Calculated properties

a-MoO3 with 4.1 OH/nm² (Mo native oxide model), reaction Ru(tmm)(CO)3 → Ru(tmm)(CO)2* + CO (Ru(tmm)(CO)3 = tricarbonyl(trimethylenemethane)ruthenium) at a full inhibitor layer of butylphosphonic acid (bound by BuPO3H2 + OH* → PC4H10O3* + H2O; 3.4 per nm²), less one molecule per cell,, 1.46 nm² supercell, gas pressure 10 Pa
functional: transition-state theory on rev-vdW-DF2//r²SCAN+rVV10
remark: not checked against measurements; a structure isn't fully relaxed; from a constrained structure, not a true saddle; one patch of a glass that a learned potential made; the reference layer relaxed to a lower form; with estimated vibrations
log k (base 10, k in s⁻¹) for the surface reaction from the adsorbed state at 250 °C: -8.9

amorphous HfO2 surface bearing 6.7 OH groups per nm², reaction MoOCl4 → MoOCl3* + Cl*, 1.19 nm² supercell, gas pressure 10 Pa
functional: transition-state theory on r²SCAN+rVV10
remark: this method missed its lab check on sticking probabilities; a lower path may exist; a proton moves first, over the path's highest saddle; includes a rearrangement of the surface; one patch of a glass that a learned potential made; other bonds change too
Arrhenius activation energy of the reaction from the adsorbed state at 250 °C: 0.41 eV
log10 of the frequency factor for reaction of the adsorbed molecule in s⁻¹ at 250 °C: 12.1
log k (base 10, k in s⁻¹) for the surface reaction from the adsorbed state at 250 °C: 8.2

bare tungsten(110), reaction Hf(MeCp)2Me2 → C14H19Hf* + H* (by C-H scission; Hf(MeCp)2Me2 = dimethylbis(methylcyclopentadienyl)hafnium) at a full inhibitor layer of acetylacetone (enol) (bound by Hacac → C5H7O2* + ½ H2; 2.7 per nm²), lateral cell area: 1.48 nm²
functional: r²SCAN+rVV10
remark: not checked against measurements
saddle-point energy relative to the isolated reactants: 1.49 eV
energy barrier with respect to the adsorbed state: 2.19 eV
increase in TS energy caused by the inhibitor, relative to the uninhibited surface, each at its best site: 4.08 eV

clean Ru(0001) vs. hydroxylated m-ZrO2(-111) with 4.5 bridging OH/nm², initial uptake of (1,3-cyclohexadiene)(p-cymene)ruthenium with no inhibitor, precursor partial pressure 10 Pa
functional: transition-state theory on rev-vdW-DF2//r²SCAN+rVV10 (no better than guessing on published processes)
remark: this method missed its lab check on sticking probabilities; first steps on ideal surfaces, not a film's selectivity; the limits are for a further step that takes 1 s or no time; this approach missed its lab check on selectivity; uptake on Ru(0001) may be too high; uptake on ZrO2 may be too low
lower limit of log_10[R_uptake(Ru(0001))/R_uptake(ZrO2)] at 150 °C: 7.9
lower limit of log_10[R_uptake(Ru(0001))/R_uptake(ZrO2)] at 250 °C: 7.5
lower limit of log_10[R_uptake(Ru(0001))/R_uptake(ZrO2)] at 350 °C: 7.2
upper limit of log10 of the uptake rate on Ru(0001) over that on ZrO2 at 150 °C: 15.8
upper limit of log10 of the uptake rate on Ru(0001) over that on ZrO2 at 250 °C: 15.8
upper limit of log10 of the uptake rate on Ru(0001) over that on ZrO2 at 350 °C: 16.3

unpassivated (111)-oriented CoSi2 with a terminal Si-Co-Si trilayer, reaction [C4H9S]* + Hf(NMe2)4 → NMe2* + [C4H9S]Hf(NMe2)3 (Hf(NMe2)4 = tetrakis(dimethylamido)hafnium) at a full inhibitor layer of butanethiol (bound by BuSH → C4H9S* + H*; 3.6 per nm²), 1.10 nm² supercell, gas pressure 10 Pa
functional: transition-state theory on rev-vdW-DF2//r²SCAN+rVV10
remark: not checked against measurements; a higher saddle may lie on the way; from a constrained structure, not a true saddle; the true top may be higher; with estimated vibrations
log10(r_net / s⁻¹) per site at 150 °C, competing reactions neglected: -43.9
log10(r_net / s⁻¹) per site at 250 °C, competing reactions neglected: -37.0
log10(r_net / s⁻¹) per site at 350 °C, competing reactions neglected: -32.3

bare ruthenium(0001), reaction Ru(acac)3 → C15H20O6Ru* + H* (by C-H scission; Ru(acac)3 = tris(acetylacetonato)ruthenium) at a full inhibitor layer of bis(dimethylamino)dimethylsilane (bound by SiMe2(NMe2)2 → SiC6H17N2* + ½ H2; 1.9 per nm²), less one molecule per cell,, lateral cell area: 1.57 nm²
functional: rev-vdW-DF2//r²SCAN+rVV10
remark: not checked against measurements
reaction energy from the separated reactants to the adsorbed products: -1.89 eV

amorphous WO3 with 4.1 OH per nm² (a model of tungsten's native oxide), carrying the product of O-H* + Ru(C6H6)(chd) → O-Ru(C6H6)(chd·H)*, H2 adsorbed, 1.46 nm² supercell, gas pressure 10 Pa
functional: transition-state theory on rev-vdW-DF2//r²SCAN+rVV10
remark: not checked against measurements; one patch of a glass that a learned potential made
log10 of the equilibrium site occupancy (fraction of sites) by the intact molecule at 250 °C, neglecting reactions: -6.9

clean TiN(100) surface, reaction LaCp3 → C15H14La* + H* (by C-H scission, on the surface's metal atoms; LaCp3 = tris(cyclopentadienyl)lanthanum) at a full inhibitor layer of aniline (bound by aniline → C6H6N* + ½ H2; 4.5 per nm²), less one molecule per cell,, 1.78 nm² supercell, gas pressure 10 Pa
functional: transition-state theory on rev-vdW-DF2//r²SCAN+rVV10
remark: not checked against measurements; with estimated vibrations
Arrhenius activation energy of the reaction from the adsorbed state at 250 °C: 0.93 eV
log k (base 10, k in s⁻¹) for the surface reaction from the adsorbed state at 250 °C: 3.7
log10 of the reactive sticking coefficient at 250 °C: -6.9

wurtzite CoO(0001) with 5.7 bridging OH per nm² (a model of cobalt's native oxide), reaction O-H* + HfCl4 → O-HfCl3* + HCl at a full inhibitor layer of (dimethylamino)trimethylsilane (bound by SiMe3(NMe2) + H* → SiC3H9* + C2H7N; 2.8 per nm²), 1.40 nm² cell, gas at 10 Pa
functional: transition-state theory on rev-vdW-DF2//r²SCAN+rVV10
remark: not checked against measurements; from a constrained structure, not a true saddle; the inhibitors move aside, over an unknown barrier; the top may be a constrained point on the way into the layer; this method nearly closes the oxide's gap; with estimated vibrations
log k (base 10, k in s⁻¹) for the surface reaction from the adsorbed state at 250 °C: -4.6

AlN(0001), with NH2 on three in four of the top Al atoms and NH3 on the rest, carrying the product of RuCpEt(CO)2 → Ru(C5H5)Et(CO)* + CO, H2 adsorbed, 1.00 nm² cell, gas at 10 Pa
functional: transition-state theory on ωB97M-V//r²SCAN+rVV10
remark: not checked against measurements; the polar slab has an unscreened field; the precursor's own reaction is doubtful
log10 of the equilibrium site occupancy (fraction of sites) by the intact molecule at 250 °C, neglecting reactions: -7.0

Mo(110)(2×1)-O with O at θ = 0.5 in threefold hollows compared to a-SiO2 with 4.1 OH per nm², initial uptake of tricarbonyl(trimethylenemethane)ruthenium with no inhibitor, precursor partial pressure 10 Pa
functional: transition-state theory on rev-vdW-DF2//r²SCAN+rVV10 (no better than guessing on published processes)
remark: this method missed its lab check on sticking probabilities; first steps on ideal surfaces, not a film's selectivity; one patch of a glass that a learned potential made; the limits are for a further step that takes 1 s or no time; the reference surface relaxed to a lower form; the slab has a lower form; this approach missed its lab check on selectivity; uptake on O-covered Mo is rough
lower limit of log10 of the uptake rate on O-precovered Mo divided by that on SiO2 at 150 °C: 0.6
lower limit of log10 of the uptake rate on O-precovered Mo divided by that on SiO2 at 250 °C: 0.5
lower limit of log10 of the uptake rate on O-precovered Mo divided by that on SiO2 at 350 °C: 0.5
upper limit of the decimal logarithm of the uptake rate on Mo covered with O relative to that on SiO2 at 150 °C: 5.3
upper limit of the decimal logarithm of the uptake rate on Mo covered with O relative to that on SiO2 at 250 °C: 6.5
upper limit of the decimal logarithm of the uptake rate on Mo covered with O relative to that on SiO2 at 350 °C: 7.6

clean TiC(100) surface, bis(ethylcyclopentadienyl)ruthenium adsorbed on a full inhibitor layer of butanethiol (bound by BuSH → C4H9S* + H*; 2.5 per nm²), less one molecule per cell,, 1.21 nm² supercell, gas pressure 10 Pa
functional: transition-state theory on r²SCAN+rVV10
remark: not checked against measurements; with estimated vibrations
log10 of the equilibrium site occupancy (fraction of sites) by the intact molecule at 250 °C, neglecting reactions: -3.4

amorphous SiO2 with 4.1 OH per nm², reaction O-[C10H23Si]* + MoCl5 → O-MoCl4* + [C10H23Si]Cl at a full inhibitor layer of (dimethylamino)dimethyl(octyl)silane (bound by SiMe2(nOct)(NMe2) + H* → SiC10H23* + C2H7N; 2.8 per nm²), less one molecule per cell,, 1.45 nm² cell, gas at 10 Pa
functional: transition-state theory on HSE06-D3(BJ)//r²SCAN+rVV10
remark: not checked against measurements; one patch of a glass that a learned potential made; the reference layer relaxed to a lower form; the slab has a lower form; with estimated vibrations
log10(r_net / s⁻¹) per site at 250 °C, competing reactions neglected: -24.0
log10(r_net / s⁻¹) per site at 400 °C, competing reactions neglected: -19.1
log10(r_net / s⁻¹) per site at 550 °C, competing reactions neglected: -16.0

Mo(110), with half a layer of O in threefold hollows (2×1), reaction Hf(NMe2)4 → C8H23HfN4* + H* (by C-H scission, on the surface's metal atoms; Hf(NMe2)4 = tetrakis(dimethylamido)hafnium) at a full inhibitor layer of butanethiol (bound by BuSH → C4H9S* + ½ H2; 5.0 per nm²), 1.82 nm² cell
functional: optB88-vdW//r²SCAN+rVV10
remark: not checked against measurements; a product has no bond to the surface, and might desorb
reaction energy from the separated reactants to the adsorbed products: 0.76 eV

hydroxylated monoclinic ZrO2(-111), with 4.5 bridging OH per nm², carrying the product of O-H* + Mo(NMe2)4 → O-Mo(NMe2)3* + HNMe2, reaction Mo(NMe2)3* + H2 → MoH(NMe2)2* + HNMe2 (with further changes of bonds), 1.33 nm² cell, gas at 10 Pa
functional: transition-state theory on HSE06-D3(BJ)//r²SCAN+rVV10
remark: not checked against measurements; a barrierless path may exist; a bond of the adsorbed molecule is much longer than in the gas; includes a rearrangement of the surface; the precursor's own reaction is doubtful
Arrhenius activation energy of the reaction from the adsorbed state at 250 °C: 0.66 eV
log k (base 10, k in s⁻¹) for the surface reaction from the adsorbed state at 250 °C: 6.7

amorphous Al2O3 with 7.2 OH per nm², reaction O-H* + MoO2(acac)2 → O-MoO2(acac)* + Hacac (MoO2(acac)2 = bis(acetylacetonato)dioxomolybdenum) at a full inhibitor layer of acetylacetone (enol) (bound by Hacac + OH* → C5H7O2* + H2O; 3.6 per nm²), 1.11 nm² cell
functional: optB88-vdW//r²SCAN+rVV10
remark: not checked against measurements; one patch of a glass that a learned potential made; the slab has a lower form
saddle-point energy relative to the isolated reactants: 1.32 eV
reaction energy from the separated reactants to the adsorbed products: -0.35 eV
overall reaction energy, separated reactants to separated products: 0.04 eV

amorphous InGaZnO4 surface bearing 6.9 OH groups per nm², reaction RuCp2 → Ru(C5H5)* + C5H5* (RuCp2 = bis(cyclopentadienyl)ruthenium), 1.16 nm² supercell, gas pressure 10 Pa
functional: transition-state theory on r²SCAN+rVV10
remark: this method missed its lab check on sticking probabilities; one patch of a glass that a learned potential made; other bonds change too; the product can fall back, so it assumes a further step that takes 1 s; the saddle may be that of another motion; the slab has a lower form; with estimated vibrations
log10(r_net / s⁻¹) per site at 150 °C, competing reactions neglected: -25.5
log10(r_net / s⁻¹) per site at 250 °C, competing reactions neglected: -23.3
log10(r_net / s⁻¹) per site at 350 °C, competing reactions neglected: -21.7
log10(r_net / s⁻¹) per site at 450 °C, competing reactions neglected: -20.6

hydroxylated hexagonal La2O3(0001), with 10.0 OH per nm², reaction O-H* + Ru(EtCp)2 → O-Ru(EtCp)* + EtCpH (Ru(EtCp)2 = bis(ethylcyclopentadienyl)ruthenium) at a full inhibitor layer of aniline (bound by aniline + OH* → C6H6N* + H2O; 3.3 per nm²), 1.20 nm² cell, gas at 10 Pa
functional: transition-state theory on HSE06-D3(BJ)//r²SCAN+rVV10
remark: not checked against measurements; from a constrained structure, not a true saddle; the final products' energy is unknown; the slab has a lower form; the surface has many forms, and lower ones may exist; with estimated vibrations
log10(r_net / s⁻¹) per site at 150 °C, competing reactions neglected: -61.8
log10(r_net / s⁻¹) per site at 250 °C, competing reactions neglected: -50.3
log10(r_net / s⁻¹) per site at 350 °C, competing reactions neglected: -42.5

Ru(0001) (clean) vs. a-SiO2 (4.1 OH nm⁻²), initial uptake of Si(NCO)4 with no inhibitor, precursor partial pressure 10 Pa
functional: transition-state theory on r²SCAN+rVV10 (no better than guessing on published processes)
remark: this method missed its lab check on sticking probabilities; first steps on ideal surfaces, not a film's selectivity; one patch of a glass that a learned potential made; the reference surface relaxed to a lower form; the slab has a lower form; this approach missed its lab check on selectivity; uptake on Ru(0001) may be too high
log10 of the Ru(0001)/SiO2 uptake rate ratio at 150 °C: 9.9
log10 of the Ru(0001)/SiO2 uptake rate ratio at 250 °C: 9.5
log10 of the Ru(0001)/SiO2 uptake rate ratio at 350 °C: 9.2

bare platinum(111), reaction C4H7O* + H2O → butanal + OH* at a full inhibitor layer of butanal (bound by butanal → C4H7O* + ½ H2; 5.4 per nm²), lateral cell area: 1.67 nm²
functional: rev-vdW-DF2//r²SCAN+rVV10
remark: r2SCAN+rVV10 missed its lab check on layers' densities and losses; other bonds change too
overall reaction energy, separated reactants to separated products: 1.75 eV
E_des of the gaseous product: 0.77 eV

bare Cu(111), (benzene)(1,3-cyclohexadiene)ruthenium adsorbed on a full inhibitor layer of butanethiol (bound by BuSH → C4H9S* + ½ H2; 6.1 per nm²), 1.48 nm² cell
functional: optB88-vdW//r²SCAN+rVV10
remark: not checked against measurements
molecular ΔE_ads (negative for binding): -0.54 eV

Si(100)-2×1 fully covered by H–Si–Si–NH2 dimers with the same orientation along the row, reaction N-H* + MoCl5 → N-MoCl4* + HCl, 1.18 nm² supercell, gas pressure 10 Pa
functional: transition-state theory on optB88-vdW//r²SCAN+rVV10
remark: r2SCAN+rVV10 missed its lab check on sticking probabilities; a higher saddle may lie on the way; includes a rearrangement of the surface; the adsorbed molecule has a nearly broken bond; the saddle covers only part of the step; the saddle may be that of another motion
Arrhenius activation energy of the reaction from the adsorbed state at 250 °C: 0.41 eV
log k (base 10, k in s⁻¹) for the surface reaction from the adsorbed state at 250 °C: 7.6

hydroxylated rutile SnO2(110), with 4.7 terminal OH and 4.7 bridging OH per nm², bis(ethylcyclopentadienyl)ruthenium adsorbed on a full inhibitor layer of (dimethylamino)trimethylsilane (bound by SiMe3(NMe2) + H* → SiC3H9* + C2H7N; 2.3 per nm²), less one molecule per cell,, lateral cell area: 1.29 nm²
functional: r²SCAN+rVV10
remark: sensitive to the slab's thickness
closest H···O contact, H of the molecule to O of the surface: 2.45 angstrom
sum of the Bader net atomic charges over the adsorbed molecule: 0.10 e

amorphous Si3N4 with surface densities of 4.3 NH2 and 4.3 NH per nm², reaction N-H* + Ru(EtCp)2 → N-Ru(EtCp)* + EtCpH (Ru(EtCp)2 = bis(ethylcyclopentadienyl)ruthenium) at a full inhibitor layer of octylphosphonic acid (bound by OctPO3H2 + NH2* → PC8H18O3* + NH3; 4.3 per nm²), 1.16 nm² supercell, gas pressure 10 Pa
functional: transition-state theory on rev-vdW-DF2//r²SCAN+rVV10
remark: not checked against measurements; from a constrained structure, not a true saddle; its edge-sharing tetrahedra may be unusually reactive; one patch of a glass that a learned potential made; other bonds change too; the slab has a lower form; with estimated vibrations
log k (base 10, k in s⁻¹) for the surface reaction from the adsorbed state at 250 °C: -68.1